Relaxed structures from a DFT study of Mg on Ga's site at the Sb core of the 90° Shockley partial in GaSb (F-43m)

They can include metastable forms and reference structures, such as a clean host or a free molecule. Learned potentials proposed many of the starting structures, and made any amorphous part.

The defect in the dipole's cell (Ga287MgSb288, charge -1), relaxed in r2SCAN:
576
Lattice="21.2393 -21.3152 0.0118 23.7565 21.3152 -0.032 0 0 17.3492" pbc="T T T"
Sb 22.123 -18.206 0.015
Sb 16.979 -14.634 0.012
Ga 19.493 -13.743 0.021
Sb 11.865 -11.098 0.013
Sb 19.453 -11.082 0.022
Sb 21.981 -7.556 0.02
Sb 29.426 -7.567 -0.004
Ga 16.994 -6.653 0.01
Ga 24.487 -6.666 0.011
Ga 31.915 -6.705 0.016
Ga 9.305 -6.622 0.017
Sb 31.964 -4.053 0.015
Sb 9.215 -3.959 0.019
Sb 24.607 -4 0.004
Ga 4.149 -3.101 0.018
Ga 27.115 -3.102 -0.004
Sb 20.006 -0.443 -0.006
Ga 1.229 0.452 0.035
Sb 22.851 3.11 -0.005
Sb 38.351 3.065 0.006
Sb 15.518 3.233 0
Ga 25.374 4.015 -0.005
Ga 40.85 4.022 -0.008
Ga 17.994 4.059 0.001
Sb 33.092 6.603 0.022
Sb 18.065 6.691 0.005
Sb 25.496 6.671 -0.003
Ga 35.623 7.522 -0.008
Ga 20.548 7.568 -0.003
Ga 28.018 7.55 0.002
Sb 13.127 10.181 -0.017
Sb 20.574 10.214 0.002
Sb 28.059 10.214 -0.002
Ga 15.608 11.047 0.026
Ga 23.058 11.112 -0.007
Ga 30.576 11.098 0.012
Sb 23.022 13.767 -0.01
Sb 30.555 13.768 -0.005
Ga 18.052 14.575 -0.015
Ga 25.514 14.66 -0.012
Sb 25.409 17.316 -0.018
Ga 20.402 18.185 -0.016
Sb 3.773 -0.447 0.099
Ga 8.603 0.427 0.078
Ga 33.068 3.91 0.068
Sb 15.581 13.683 0.067
Ga 34.462 -3.263 0.188
Ga 14.951 0.673 0.341
Sb 34.982 -0.684 0.694
Ga 12.662 0.66 1.339
Sb 37.62 -0.659 1.917
Sb 13.233 -3.864 2.003
Sb 11.88 3.151 2.023
Ga 23.269 -13.756 2.141
Sb 23.241 -11.132 2.113
Sb 30.627 -11.1 2.145
Ga 25.696 -10.225 2.14
Ga 13.179 -6.554 2.095
Ga 15.865 -3.05 2.143
Sb 31.1 -0.5 2.121
Sb 23.726 -0.438 2.148
Ga 26.275 0.464 2.092
Ga 42.512 0.476 2.139
Ga 7.031 4.055 2.12
Ga 14.288 4.146 2.133
Ga 9.415 7.588 2.095
Ga 24.12 18.198 2.148
Sb 18.391 -18.19 2.18
Ga 20.881 -17.278 2.183
Sb 20.761 -14.63 2.187
Sb 28.188 -14.623 2.154
Ga 15.654 -13.797 2.18
Sb 15.621 -11.109 2.154
Ga 33.125 -10.29 2.16
Ga 10.619 -10.164 2.193
Ga 18.144 -10.229 2.191
Sb 33.111 -7.664 2.165
Sb 25.707 -7.562 2.178
Sb 10.637 -7.467 2.18
Sb 18.225 -7.544 2.19
Ga 28.195 -6.682 2.161
Ga 20.751 -6.622 2.191
Sb 5.457 -3.968 2.195
Sb 20.855 -3.966 2.166
Sb 28.3 -4.021 2.164
Ga 38.001 -3.272 2.167
Ga 30.792 -3.159 2.186
Ga 23.389 -3.088 2.167
Ga 7.966 -3.022 2.231
Sb 16.415 -0.432 2.243
Ga 18.904 0.452 2.201
Sb 4.597 3.098 2.17
Sb 19.147 3.107 2.172
Sb 26.632 3.11 2.151
Ga 36.93 3.858 2.166
Ga 21.642 4.004 2.169
Ga 29.203 3.97 2.16
Sb 29.292 6.644 2.162
Sb 36.879 6.566 2.154
Sb 21.761 6.66 2.166
Sb 14.352 6.756 2.169
Ga 31.837 7.506 2.205
Ga 16.845 7.563 2.175
Ga 24.258 7.565 2.166
Sb 16.855 10.195 2.189
Sb 24.301 10.225 2.165
Sb 31.863 10.201 2.178
Ga 19.329 11.09 2.171
Ga 26.806 11.119 2.165
Sb 19.289 13.736 2.169
Sb 26.786 13.781 2.16
Ga 21.762 14.639 2.16
Ga 29.295 14.684 2.167
Sb 21.652 17.291 2.15
Sb 23.774 20.855 2.16
Ga 35.584 -6.817 2.276
Ga 5.086 0.458 2.251
Sb 34.282 3.008 2.291
Sb 35.558 -4.186 2.376
Sb 7.677 -0.36 2.415
Ga 33.544 0.443 2.609
Sb 12.672 -0.382 3.871
Ga 12.085 -2.978 4.226
Sb 41.226 -0.462 4.245
Ga 38.646 0.443 4.202
Ga 29.873 0.455 4.241
Ga 10.673 4.106 4.221
Sb 10.655 6.734 4.249
Sb 22.131 -18.199 4.349
Sb 16.952 -14.679 4.343
Sb 24.475 -14.649 4.343
Ga 19.446 -13.759 4.343
Ga 26.953 -13.763 4.336
Sb 19.36 -11.13 4.341
Sb 26.896 -11.118 4.335
Ga 29.377 -10.259 4.319
Ga 14.391 -10.164 4.329
Mg 21.946 -10.212 4.34
Sb 29.375 -7.625 4.329
Sb 14.416 -7.468 4.303
Sb 22.001 -7.468 4.338
Ga 31.873 -6.854 4.332
Ga 24.483 -6.618 4.336
Sb 31.878 -4.236 4.33
Sb 24.626 -3.971 4.331
Ga 19.624 -3.08 4.349
Ga 27.122 -3.089 4.328
Sb 27.388 -0.44 4.303
Ga 1.25 0.466 4.328
Sb 15.437 3.099 4.276
Sb 22.866 3.108 4.333
Sb 38.306 3.082 4.32
Sb 8.206 3.226 4.323
Ga 17.921 3.987 4.334
Ga 25.391 4.009 4.324
Ga 40.827 3.987 4.308
Sb 18.034 6.641 4.341
Sb 25.512 6.674 4.327
Ga 20.522 7.535 4.334
Ga 35.627 7.507 4.336
Ga 13.127 7.599 4.335
Ga 28.035 7.564 4.326
Sb 13.12 10.221 4.34
Sb 20.559 10.187 4.333
Sb 28.085 10.237 4.327
Ga 23.043 11.096 4.334
Ga 30.608 11.145 4.337
Sb 23.009 13.751 4.33
Sb 30.621 13.834 4.328
Ga 18.051 14.598 4.347
Ga 25.5 14.644 4.326
Sb 25.385 17.298 4.318
Ga 20.408 18.203 4.314
Ga 24.607 -17.293 4.35
Sb 11.876 -11.107 4.354
Ga 16.969 -6.617 4.353
Ga 9.39 -6.5 4.358
Sb 39.216 -4.07 4.362
Sb 17.051 -3.941 4.363
Sb 9.416 -3.79 4.359
Ga 4.115 -3.115 4.351
Sb 3.757 -0.458 4.351
Sb 19.988 -0.432 4.422
Ga 15.157 0.426 4.391
Ga 22.538 0.457 4.359
Sb 30.433 3.068 4.357
Sb 33.089 6.594 4.406
Ga 15.619 11.032 4.366
Sb 15.602 13.659 4.407
Ga 34.287 -3.291 4.542
Ga 33.054 3.899 4.467
Ga 8.792 0.66 4.689
Sb 33.799 -0.697 5.065
Ga 11.074 0.648 5.692
Sb 31.148 -0.671 6.26
Sb 37.663 -0.508 6.438
Ga 42.493 0.459 6.42
Sb 11.82 3.138 6.369
Ga 9.426 7.572 6.439
Sb 18.363 -18.204 6.511
Ga 20.861 -17.294 6.515
Sb 20.747 -14.642 6.508
Sb 28.187 -14.614 6.518
Ga 23.26 -13.772 6.547
Ga 15.701 -13.744 6.509
Sb 15.644 -11.074 6.511
Sb 30.632 -11.106 6.483
Ga 33.116 -10.255 6.519
Ga 10.619 -10.169 6.523
Ga 18.165 -10.218 6.498
Ga 25.684 -10.242 6.532
Sb 25.688 -7.581 6.497
Sb 33.106 -7.628 6.529
Sb 10.636 -7.473 6.523
Sb 18.244 -7.545 6.5
Ga 28.177 -6.719 6.5
Ga 13.175 -6.558 6.493
Ga 20.765 -6.622 6.492
Sb 28.251 -4.072 6.502
Sb 5.43 -4.003 6.509
Sb 20.869 -3.971 6.52
Sb 13.221 -3.865 6.482
Ga 30.738 -3.274 6.479
Ga 37.959 -3.171 6.511
Ga 7.926 -3.05 6.506
Ga 23.403 -3.095 6.503
Sb 23.751 -0.446 6.518
Ga 26.257 0.482 6.495
Sb 4.597 3.111 6.508
Sb 19.123 3.097 6.507
Sb 26.613 3.125 6.504
Ga 14.305 4.002 6.461
Ga 21.634 3.991 6.498
Ga 29.164 4.008 6.497
Ga 37.035 3.986 6.527
Ga 7.043 4.067 6.52
Sb 14.33 6.652 6.482
Sb 21.755 6.652 6.501
Sb 29.277 6.671 6.506
Sb 36.946 6.654 6.504
Ga 16.814 7.526 6.509
Ga 24.257 7.55 6.497
Ga 31.814 7.545 6.542
Sb 16.843 10.168 6.531
Sb 24.298 10.209 6.498
Sb 31.855 10.226 6.515
Ga 19.324 11.06 6.502
Ga 26.803 11.099 6.497
Sb 19.297 13.706 6.5
Sb 26.774 13.76 6.492
Ga 21.76 14.646 6.496
Ga 29.28 14.654 6.491
Sb 21.655 17.304 6.488
Ga 24.127 18.21 6.487
Sb 23.801 20.87 6.463
Sb 23.228 -11.147 6.572
Ga 35.591 -6.804 6.58
Sb 35.564 -4.174 6.649
Ga 15.817 -3.009 6.554
Sb 7.338 -0.436 6.612
Ga 4.858 0.452 6.556
Ga 18.676 0.456 6.582
Sb 34.515 3.06 6.638
Sb 16.075 -0.348 6.738
Ga 35.234 0.488 6.946
Sb 11.074 -0.415 8.202
Ga 30.131 0.448 8.543
Sb 14.448 -7.518 8.64
Ga 11.715 -3.007 8.551
Sb 27.547 -0.459 8.595
Sb 41.386 -0.466 8.627
Ga 38.902 0.437 8.555
Sb 30.467 3.091 8.637
Ga 10.688 4.085 8.557
Sb 10.649 6.711 8.605
Ga 13.132 7.554 8.647
Sb 22.123 -18.207 8.684
Ga 24.607 -17.328 8.696
Sb 24.503 -14.683 8.698
Sb 16.979 -14.634 8.683
Ga 19.493 -13.743 8.68
Ga 26.96 -13.722 8.68
Sb 11.865 -11.098 8.702
Sb 19.454 -11.082 8.673
Sb 26.951 -11.079 8.687
Ga 14.386 -10.197 8.677
Ga 21.985 -10.228 8.691
Ga 29.433 -10.213 8.664
Sb 21.982 -7.557 8.668
Sb 29.426 -7.567 8.668
Ga 16.994 -6.653 8.665
Ga 24.487 -6.666 8.669
Ga 31.915 -6.704 8.691
Ga 9.305 -6.622 8.691
Sb 31.964 -4.053 8.69
Sb 39.207 -4.101 8.655
Sb 9.215 -3.959 8.692
Sb 17.106 -3.988 8.67
Sb 24.607 -4.001 8.675
Ga 4.149 -3.101 8.691
Ga 19.65 -3.086 8.686
Ga 27.116 -3.102 8.666
Sb 20.006 -0.443 8.684
Ga 1.23 0.452 8.709
Ga 22.522 0.463 8.66
Sb 8.271 3.105 8.657
Sb 22.851 3.109 8.674
Sb 38.351 3.064 8.68
Sb 15.518 3.233 8.673
Ga 33.068 3.909 8.746
Ga 25.374 4.014 8.672
Ga 40.85 4.022 8.662
Ga 17.994 4.059 8.675
Sb 33.092 6.603 8.699
Sb 18.065 6.691 8.678
Sb 25.496 6.671 8.673
Ga 35.624 7.522 8.67
Ga 20.548 7.568 8.671
Ga 28.018 7.55 8.677
Sb 13.127 10.181 8.655
Sb 20.574 10.214 8.675
Sb 28.059 10.213 8.673
Ga 15.608 11.047 8.698
Ga 23.058 11.112 8.666
Ga 30.576 11.098 8.687
Sb 15.581 13.683 8.741
Sb 23.022 13.767 8.664
Sb 30.555 13.767 8.67
Ga 18.052 14.575 8.66
Ga 25.513 14.66 8.662
Sb 25.409 17.316 8.655
Ga 20.402 18.185 8.659
Sb 3.773 -0.447 8.773
Ga 8.603 0.427 8.752
Ga 34.463 -3.262 8.864
Ga 14.951 0.672 9.014
Sb 34.983 -0.683 9.371
Ga 12.662 0.659 10.012
Sb 37.622 -0.654 10.595
Sb 13.23 -3.862 10.678
Sb 11.881 3.151 10.695
Sb 20.757 -14.638 10.848
Sb 28.197 -14.628 10.829
Ga 23.255 -13.759 10.848
Sb 15.653 -11.105 10.845
Sb 30.644 -11.103 10.825
Ga 33.138 -10.29 10.837
Ga 18.186 -10.214 10.845
Ga 25.697 -10.21 10.846
Sb 33.114 -7.663 10.839
Sb 25.712 -7.556 10.841
Ga 20.749 -6.665 10.841
Ga 28.205 -6.68 10.835
Ga 13.178 -6.552 10.769
Sb 28.299 -4.021 10.836
Ga 38.002 -3.269 10.843
Ga 23.391 -3.098 10.84
Ga 15.861 -3.049 10.817
Sb 31.1 -0.5 10.796
Sb 23.725 -0.446 10.825
Ga 26.275 0.459 10.767
Ga 42.513 0.477 10.814
Sb 4.605 3.085 10.85
Sb 19.145 3.112 10.85
Sb 26.631 3.106 10.827
Ga 36.935 3.861 10.842
Ga 7.037 4.05 10.796
Ga 21.641 4.006 10.845
Ga 29.201 3.967 10.836
Ga 14.29 4.146 10.806
Sb 29.29 6.642 10.838
Sb 36.886 6.57 10.831
Sb 21.76 6.661 10.842
Sb 14.354 6.756 10.841
Ga 9.423 7.584 10.772
Ga 16.846 7.565 10.847
Ga 24.257 7.566 10.841
Sb 24.3 10.225 10.839
Ga 19.331 11.09 10.843
Ga 26.804 11.119 10.839
Sb 19.289 13.736 10.844
Sb 26.785 13.781 10.835
Ga 21.762 14.639 10.835
Ga 29.295 14.683 10.841
Sb 21.652 17.291 10.825
Ga 24.121 18.197 10.822
Sb 23.774 20.854 10.834
Sb 18.392 -18.188 10.852
Ga 20.885 -17.289 10.855
Ga 15.662 -13.793 10.852
Sb 23.206 -11.104 10.863
Ga 10.614 -10.164 10.873
Sb 10.636 -7.466 10.855
Sb 18.216 -7.538 10.858
Sb 5.457 -3.969 10.869
Sb 20.864 -3.997 10.857
Ga 30.792 -3.159 10.861
Ga 7.966 -3.025 10.905
Sb 16.414 -0.431 10.918
Ga 5.09 0.447 10.928
Ga 18.902 0.458 10.883
Ga 31.835 7.505 10.881
Sb 16.857 10.196 10.86
Sb 31.86 10.2 10.856
Ga 35.586 -6.816 10.951
Sb 34.286 3.009 10.967
Sb 35.56 -4.185 11.051
Sb 7.68 -0.364 11.089
Ga 33.544 0.444 11.285
Sb 12.671 -0.382 12.544
Ga 12.083 -2.977 12.9
Sb 41.228 -0.461 12.92
Ga 29.867 0.446 12.916
Ga 38.654 0.455 12.877
Ga 10.679 4.102 12.896
Sb 10.664 6.73 12.924
Sb 22.133 -18.203 13.024
Ga 24.612 -17.31 13.025
Sb 24.487 -14.662 13.018
Sb 16.976 -14.647 13.017
Ga 19.492 -13.759 13.018
Ga 26.965 -13.771 13.011
Sb 11.882 -11.106 13.029
Sb 19.45 -11.098 13.016
Sb 26.915 -11.124 13.01
Ga 29.395 -10.257 12.993
Ga 14.399 -10.162 13.004
Ga 21.963 -10.219 13.014
Sb 21.987 -7.558 13.013
Sb 29.38 -7.624 13.004
Sb 14.415 -7.467 12.978
Ga 31.879 -6.853 13.007
Ga 24.49 -6.665 13.011
Ga 16.966 -6.614 13.028
Ga 9.389 -6.501 13.032
Sb 31.879 -4.235 13.005
Sb 39.218 -4.069 13.037
Sb 24.605 -4.006 13.006
Sb 17.049 -3.939 13.038
Sb 9.415 -3.792 13.034
Ga 4.115 -3.122 13.025
Ga 19.625 -3.088 13.023
Ga 27.108 -3.113 13.002
Sb 3.757 -0.466 13.025
Sb 27.38 -0.456 12.977
Ga 1.251 0.46 13.003
Ga 22.537 0.454 13.033
Sb 15.437 3.1 12.951
Sb 22.865 3.106 13.008
Sb 30.43 3.062 13.032
Sb 38.322 3.098 12.994
Sb 8.213 3.221 12.997
Ga 17.918 3.994 13.009
Ga 25.389 4.008 12.998
Ga 40.848 4.009 12.982
Sb 18.032 6.646 13.015
Sb 25.51 6.672 13.002
Ga 20.521 7.537 13.008
Ga 35.629 7.508 13.01
Ga 13.133 7.598 13.01
Ga 28.033 7.563 13.001
Sb 13.133 10.22 13.014
Sb 20.558 10.188 13.007
Sb 28.08 10.237 13.002
Ga 15.628 11.033 13.04
Ga 23.042 11.096 13.008
Ga 30.601 11.145 13.011
Sb 23.009 13.751 13.004
Sb 30.619 13.833 13.002
Ga 18.053 14.599 13.022
Ga 25.499 14.642 13
Sb 25.385 17.296 12.993
Ga 20.41 18.204 12.989
Sb 19.988 -0.438 13.098
Ga 15.155 0.427 13.065
Ga 33.053 3.897 13.142
Sb 33.089 6.593 13.081
Sb 15.604 13.66 13.081
Ga 34.287 -3.29 13.217
Ga 8.794 0.655 13.365
Sb 33.798 -0.696 13.741
Ga 11.076 0.646 14.369
Sb 31.147 -0.672 14.936
Sb 11.822 3.135 15.046
Sb 37.665 -0.502 15.109
Ga 42.494 0.46 15.095
Ga 14.306 4.002 15.137
Ga 9.434 7.569 15.111
Sb 23.802 20.87 15.138
Sb 18.365 -18.201 15.189
Ga 20.865 -17.304 15.193
Sb 20.744 -14.649 15.195
Sb 28.196 -14.619 15.193
Ga 23.245 -13.771 15.189
Ga 15.709 -13.741 15.187
Sb 15.677 -11.071 15.17
Sb 23.193 -11.115 15.17
Sb 30.65 -11.109 15.152
Ga 33.13 -10.254 15.191
Ga 10.614 -10.169 15.192
Ga 18.207 -10.203 15.193
Ga 25.685 -10.227 15.177
Sb 25.694 -7.575 15.184
Sb 33.109 -7.628 15.204
Sb 10.635 -7.473 15.197
Sb 18.235 -7.538 15.18
Ga 20.763 -6.664 15.191
Ga 28.186 -6.717 15.176
Ga 13.174 -6.556 15.168
Sb 28.249 -4.072 15.179
Sb 5.43 -4.004 15.185
Sb 20.878 -4.002 15.178
Sb 13.218 -3.863 15.156
Ga 30.738 -3.274 15.153
Ga 37.961 -3.167 15.184
Ga 7.927 -3.053 15.182
Ga 23.404 -3.104 15.179
Ga 15.814 -3.008 15.23
Sb 23.75 -0.453 15.189
Ga 4.861 0.441 15.229
Ga 26.256 0.477 15.168
Sb 4.606 3.097 15.177
Sb 19.121 3.101 15.178
Sb 26.612 3.121 15.177
Ga 21.632 3.992 15.171
Ga 29.162 4.006 15.17
Ga 37.041 3.99 15.202
Ga 7.048 4.062 15.192
Sb 14.331 6.652 15.159
Sb 21.754 6.653 15.175
Sb 29.275 6.67 15.179
Sb 36.952 6.659 15.177
Ga 16.815 7.528 15.186
Ga 24.256 7.55 15.171
Ga 31.812 7.545 15.215
Sb 16.845 10.169 15.209
Sb 24.297 10.21 15.173
Sb 31.851 10.226 15.187
Ga 19.325 11.061 15.178
Ga 26.801 11.099 15.172
Sb 19.298 13.706 15.175
Sb 26.773 13.76 15.167
Ga 21.761 14.646 15.171
Ga 29.28 14.653 15.166
Sb 21.656 17.303 15.163
Ga 24.128 18.209 15.162
Ga 35.594 -6.803 15.254
Sb 35.566 -4.172 15.323
Sb 7.34 -0.44 15.288
Ga 18.672 0.461 15.251
Sb 34.519 3.063 15.311
Sb 16.073 -0.347 15.412
Ga 35.236 0.49 15.619
Sb 11.074 -0.415 16.879
Ga 11.715 -3.008 17.228
Ga 30.131 0.449 17.218
Ga 38.902 0.438 17.229
Ga 10.688 4.084 17.232
Ga 24.608 -17.327 17.349
Sb 24.503 -14.682 17.342
Ga 26.959 -13.722 17.347
Sb 26.952 -11.08 17.335
Ga 14.386 -10.196 17.333
Ga 21.985 -10.228 17.346
Ga 29.433 -10.214 17.316
Sb 14.448 -7.518 17.313
Sb 39.207 -4.101 17.328
Sb 17.106 -3.988 17.342
Ga 19.65 -3.086 17.339
Sb 27.547 -0.459 17.27
Sb 41.386 -0.465 17.301
Ga 22.522 0.463 17.33
Sb 8.271 3.105 17.333
Sb 30.467 3.091 17.31
Sb 10.649 6.711 17.282
Ga 13.132 7.554 17.323
